[RPBE on rescaled r2SCAN geometries] Mo2N in I41/amd, free-standing 0.79 nm thick (001) film, 12 atomic layers, 300 K, current along the less conductive in-plane <100> axis (remark: not checked against measurements): ballistic-limit G/W (chemical potential shift Δμ = -0.2 eV) = 6.71 G₀/nm, ballistic-limit G/W (chemical potential shift Δμ = -0.1 eV) = 5.51 G₀/nm, ballistic-limit G/W (chemical potential shift Δμ = +0.1 eV) = 4.37 G₀/nm, ballistic-limit G/W (chemical potential shift Δμ = +0.2 eV) = 5.13 G₀/nm
[r2SCAN+rVV10] Lu-doped zinc-blende GaN (50% of cations replaced), stress-free, one quasi-random Ga24Lu24N48 cell: effective coordination number around Ga = 4.0, mean bond distance of Ga to its bonded neighbours = 1.985 Å, effective coordination number around Lu = 4.0, mean bond distance of Lu to its bonded neighbours = 2.172 Å, effective coordination number around N = 3.8, mean bond distance of N to its bonded neighbours = 2.056 Å
[r²SCAN] o-HfO₂ (Pca2₁, polar), clamped to the polar phase's (011) plane at 0% biaxial strain, in its own lowest orientation (remark: not checked against measurements): shortest pseudocubic lattice parameter = 5.030 Å, intermediate pseudo-cubic cell parameter = 5.059 Å, long-axis lattice parameter of the pseudocubic cell = 5.247 Å
[HISS] Si, monovacancy (v_Si), net spin 0 μB at charge 0 and 1 μB at charge -1 (remark: the spin is unsure; a lower electronic state was found; from an extrapolated curve; such barriers missed their lab check, and real ones can be far lower): electron capture barrier E_b (classical, CCD, initial charge state q = 0) = 0.04 eV
[LAK] BaPd₂Sb₂ in No. 139, r2SCAN structure (remark: without dispersion, so weakly bound layers or chains may lie too far apart): ρλ along the a axis at constant λ = 17.9 ×10⁻¹⁶ Ω m², ρλ along the c axis at constant λ = 12.8 ×10⁻¹⁶ Ω m², resistivity × mean free path (constant MFP, based on direction-averaged conductivity) = 15.8 ×10⁻¹⁶ Ω m²
[B2GP-PLYP-D3(BJ)//ωB97X-D3(BJ)] the gas-phase dissociative ionization e⁻ + SiMe2(NEtMe) → SiMe2⁺ + NEtMe + 2 e⁻ (remark: not checked against measurements): minimum energy thermochemically required for the reaction at 0 K = 10.57 eV
[r2SCAN+rVV10] β-Si₃N₄(0001) with OH and NH coverages of 6.0 and 6.0 nm⁻², band of the torsion of OH bonded to Si (mixed with the bend of NH bonded to two Si; 3 modes per cell), 1.5 nm² cell (remark: such values missed their lab check in r2SCAN+rVV10; less sure, as it couples to atoms that were held): intensity-weighted band center in the harmonic approximation = 587 cm-1, vibrational wavenumber in the harmonic approximation with hydrogen exchanged for deuterium = 474 cm-1
[rev-vdW-DF2] the reaction Al(C2H5)2(Cp)* → Al(C2H5)2* + (Cp)* on Al/Sc-terminated Al3Sc(111): aluminum-carbon distance in the activated complex (bond being broken) = 2.58 Å, magnitude of the TS imaginary frequency with the slab atoms held fixed = 88 cm-1, q_ads(TS), net Bader charge = -0.58 e, ZPE difference between transition state and initial state = 0.03 eV
[r²SCAN] halfway point of the 1/2[11̄1](110) slip path in a random bcc W₀.₉₁₇Si₀.₀₈₃ alloy, without segregation (remark: not checked against measurements): generalized stacking-fault energy γ_GSF = 1606 mJ/m²
[r2SCAN-D4//PBE0-D3(BJ)] gas-phase reaction SnH3F → SnH3 + F: BDE_298 = 485.3 kJ mol⁻¹
[r²SCAN] Si monovacancy on the Si termination of MnP-type RhSi(001), ideal cut, lowest-energy termination (remark: not checked against measurements; this ideal face wouldn't be stable in equilibrium): Vineyard hopping prefactor ν, [010] direction = 2.3 THz, magnitude of the imaginary frequency at the saddle point, along [010] = 2.3 THz
[ωB97M-V/SMD//B3LYP-D4 with 12 explicit outer waters plus a DLPNO-CCSD(T) correction found without them] the aqueous equilibrium [Ge(OH)4] + C2H2O4 ⇌ [Ge(C2O4)(OH)2(H2O)2], ligand, in any protonation state: oxalate (remark: not checked against measurements, and ωB97M-V/SMD's mean absolute error on binding constants is 1.8 log units): log K at 25 °C = 1.2
[r²SCAN] Ga₂O₃ in the amorphous phase, Ga atom (bonded to 4 O; 3.92 Å from the defect) at interstitial H (charge +1; as a hydroxyl; nearest metals Ga at 2.3 Å, Ga at 2.4 Å, Ga at 2.5 Å, Ga at 2.7 Å and Ga at 3.1 Å) (remark: such values missed their lab check; a learned potential made the glass): gallium-71 quadrupolar coupling C_Q = 20.1 MHz, electric-field-gradient (EFG) asymmetry η = 0.43
[r²SCAN] TiAl in No. 123, cleavage along the (001) plane, L10 structure, cut between atomic planes 2.03 Å apart, with Ti outermost on one side and Al on the other: number of broken bonds per unit area = 50.6 per nm², longitudinal modulus along the plane normal = 185 GPa
[ωB97M-V/C-PCM//B3LYP-D4] the aqueous cleavage of the Ge-O bond of Ge(OH)2F-OSiH3 (a cluster model of SiGe's oxide) by acid hydrolysis with H3O⁺, 3 further explicit waters, etchant at 1 mol/L, associative path (remark: this method missed its lab check; probably too high, as the hydronium must stay beside the bond): ΔG of the reactant complex vs. separated reactants (25 °C) = 40.5 kJ mol⁻¹, Gibbs free energy of the first transition state (Ge-O bond formation) relative to the separated reactants at 25 °C = 47.5 kJ mol⁻¹, Gibbs free energy at 25 °C of adduct intermediate Int1 referenced to the infinitely separated reactants = 41.8 kJ mol⁻¹, ΔG(TS2, 2 H transfers) vs. separated reactants at 25 °C = 57.7 kJ mol⁻¹, relative free energy at 25 °C of the adduct formed as the second intermediate, with the sum of the isolated reactants set to zero = 53.7 kJ mol⁻¹, G_rel of the 3rd TS (Ge-O bond-breaking step, T = 25 °C, zero at isolated reactants) = 57.3 kJ mol⁻¹
[HSE06 on r2SCAN geometries] amorphous InGaZnO₄ generated with a cooling rate of 3 K/ps, Ga atom (bonded to 4 O; 3.78 Å from the defect) at interstitial H (charge -1; as H on metal; nearest metals In at 1.8 Å, Ga at 2.1 Å, Ga at 2.6 Å, Ga at 2.8 Å and Ga at 2.8 Å) (remark: such values missed their lab check; a learned potential made the glass; usually not the lowest form at this charge; includes a lasting rearrangement of the glass): gallium-71 quadrupolar coupling C_Q = 16.8 MHz
[HSE] InP, substitutional Pd on the In site (Pd_In) (remark: a charge may not be stable): lower end of the stable charge-state range = -2 e
[rev-vdW-DF2] Al(CH3CH(CH2)CH3)Cp adsorbed on Al-terminated Al3Ti(110) (remark: some starts fell apart, so it may be short-lived): q_ads (Bader) = -0.47 e, work function change upon adsorption at one adsorbate per 1.87 nm² = -0.27 eV, largest harmonic frequency of the adsorbed species = 3133 cm-1
[harmonic transition-state theory on rev-vdW-DF2] TaCl₂(a) + H(a) → TaCl(a) + HCl(a) on an ε-TaN(101̄1) slab terminated by N atoms (remark: this method missed its lab check on barriers; freeing the products takes more than this barrier; probably too high; only an estimate, as no saddle converged; a reactant or product has no intact minimum): log10(k_f/s⁻¹) at 200 °C, per site at unit coverages = -15.9, log10(k_f/s⁻¹) at 300 °C, per site at unit coverages = -10.4, log10(k_f/s⁻¹) at 400 °C, per site at unit coverages = -6.5
[r2SCAN+rVV10] oxygen-deficient antipolar Pbca HfO₂ with cation fractions of 3.12% Gd and 3.12% Sc compensated by vacancies at 1.56% of the oxygen positions, stress-free, one quasi-random Hf30GdScO63 cell: volume/cation = 33.15 Å^3
[transition-state theory with Eckart tunneling on CCSD(T)//ωB97X-D3(BJ)] ligand redistribution Al(CH₃)₂Cl(g) + SiH₂Cl₂(g) → Al(CH₃)Cl₂(g) + SiH₂ClCH₃(g) (remark: not checked against measurements): log₁₀ of the second-order rate constant (cm³ molecule⁻¹ s⁻¹) in the infinite-pressure limit at 100 °C = -27.6, log₁₀ of the second-order rate constant (cm³ molecule⁻¹ s⁻¹) in the infinite-pressure limit at 200 °C = -25.1, log₁₀ of the second-order rate constant (cm³ molecule⁻¹ s⁻¹) in the infinite-pressure limit at 300 °C = -23.3, log₁₀ of the second-order rate constant (cm³ molecule⁻¹ s⁻¹) in the infinite-pressure limit at 400 °C = -22.1
[RPBE//rev-vdW-DF2] adlayer of CH₃ on the Al-terminated (110) surface of Al₃Ta, 1.4 nm² cell (remark: not checked against measurements): average chemisorption or physisorption energy per adsorbate at 0.7 per nm², negative if bound = -1.79 eV, average chemisorption or physisorption energy per adsorbate at 2.9 per nm², negative if bound = -1.72 eV, average chemisorption or physisorption energy per adsorbate at 4.3 per nm², negative if bound = -1.67 eV, average chemisorption or physisorption energy per adsorbate at 5.7 per nm², negative if bound = -1.54 eV, average chemisorption or physisorption energy per adsorbate at 7.2 per nm², negative if bound = -1.42 eV, average chemisorption or physisorption energy per adsorbate at 8.6 per nm², negative if bound = -1.27 eV
[optB88-vdW//r2SCAN+rVV10] bare W(110), reaction triazole → C2H2N3* + H* (by N-H scission; triazole = 1,2,4-triazole), 1.13 nm² cell (remark: not checked against measurements): reaction energy before product desorption, relative to the separated reactants, with the surface annealed = -2.36 eV
[r2SCAN+rVV10] one Cs atom on free-standing monolayer 1H-MoS2 with a vacancy of one Mo and all its six S neighbours, at the transition state for passing through: perpendicular distance from the mid-plane of the sheet = 0.01 Å, Bader charge on the Cs atom = 0.52 e, m_Hirshfeld(Cs) = 0.03 Bohr magnetons, net magnetic moment (spin) = 1 Bohr magnetons, distance of closest approach between Cs and Mo atoms = 3.17 Å, distance of closest approach between Cs and S atoms = 3.66 Å